Computed values

Crystal, Space group, System, Functional, Remark, Result
CdC10N2H8I2, Cmmm, hole transport, r2SCAN+SOC, -, absolute Seebeck coefficient S(T = 600 K) at doping level N = 1e+18 cm⁻³ 651 uV/K; absolute Seebeck coefficient S(T = 600 K) at doping level N = 1e+19 cm⁻³ 452 uV/K; absolute Seebeck coefficient S(T = 600 K) at doping level N = 1e+20 cm⁻³ 252 uV/K; absolute Seebeck coefficient S(T = 600 K) at doping level N = 1e+21 cm⁻³ 38 uV/K
CaCo3V4O12, P1, -, r2SCAN+U, -, heat capacity per unit mass at constant volume and 298 K 0.627 J/(g K)
zinc-blende CdSe, F-43m, -, r2SCAN, -, Frohlich mass (hole) 0.66 mₑ; electron Fröhlich mass 0.095 mₑ
CuAuIn2Se4, I-42m, free carriers (electrons), HSE06+SOC, -, absolute Seebeck coefficient S(T = 600 K) at doping level N = 1e+18 cm⁻³ -150 uV/K; absolute Seebeck coefficient S(T = 600 K) at doping level N = 1e+19 cm⁻³ -87 uV/K
Ti2Pd3, Cmcm, for T = 600 K, r2SCAN, "metallic, and in good metals electrons carry most of the heat; by r2SCAN, their part is 15 W/(m K) at 300 K; the lattice part leaves out scattering by electrons, so may be too high", "lattice thermal conductivity (kL) 1.3 W/m·K; isotopically pure lattice thermal conductivity 1.4 W/m·K; lattice thermal conductivity including grain-boundary scattering (100 nm grains) 1.3 W/m·K; lattice thermal diffusivity (D_lat) 0.51 mm²/s; constant-volume heat capacity 2.65 MJ/(m³ K); anharmonic linewidth/frequency (heat-capacity-weighted, %) 4.9"
SrMg2V2O8, I41cd, -, r2SCAN, -, "highest electromechanical coupling k² in the thickness-shear mode 1.1 %; largest thin-film piezoelectric coefficient e31,f 0.03 C m⁻²; max. energy harvesting FoM 0.01 GPa"
LiSr2SiO4F, P21/m, -, r2SCAN, -, ΔEf -3.27 eV/atom
BaCaMgAs2, Cmc21, -, r2SCAN+rVV10 and r2SCAN, -, elastic constant C11 100 GPa; elastic constant C12 37.7 GPa; elastic constant C13 23.3 GPa; elastic constant C22 86.9 GPa; elastic constant C23 25.0 GPa; elastic constant C33 62.6 GPa
Rb2V3O8, P4bm, -, r2SCAN+U, -, per-axis rms displacement of Rb atoms from equilibrium at 0 K 0.058 Å; per-axis rms displacement of V atoms from equilibrium at 0 K 0.043 Å; per-axis rms displacement of O atoms from equilibrium at 0 K 0.069 Å
YCuHfS4, Imma, -, r2SCAN, -, vibrational contribution to the free energy at 50 K 36 meV per atom; vibrational contribution to the free energy at 100 K 32 meV per atom; vibrational contribution to the free energy at 200 K 15 meV per atom; vibrational contribution to the free energy at 298 K -12 meV per atom; vibrational contribution to the free energy at 600 K -138 meV per atom; vibrational contribution to the free energy at 1000 K -364 meV per atom
Ca10(O2)(PO4)6, P-3, -, r2SCAN, -, vibrational contribution to the free energy at 50 K 82 meV per atom; vibrational contribution to the free energy at 100 K 81 meV per atom; vibrational contribution to the free energy at 200 K 73 meV per atom; vibrational contribution to the free energy at 298 K 57 meV per atom; vibrational contribution to the free energy at 600 K -22 meV per atom; vibrational contribution to the free energy at 1000 K -181 meV per atom
Cs2S2O6, P63mc, -, r2SCAN, signs depend on the cell's orientation, electronic EO coefficient r13^el -0.15 pm/V; electronic EO coefficient r51^el -0.14 pm/V; electronic EO coefficient r33^el -0.02 pm/V